DFT results

When aqueous [TaO(C6H4NO2)(OH)2(H2O)] (distorted octahedral, singlet, ligand bound by 1 carboxyl O and 1 ring N; ligand, in any protonation state: picolinate) is calculated with B3LYP-D4/C-PCM with no outer waters, the Ta–O coordination distance for the bound carboxyl group is 2.089 Å, the Ta-N(ring) coordination bond length is 2.311 Å, the tantalum–oxo bond distance is 1.765 Å, the shortest Ta–OH bond length is 1.946 Å, the max. tantalum–hydroxide bond length r(Ta–OH) is 1.952 Å and the Ta–OH2 bond length is 2.409 Å.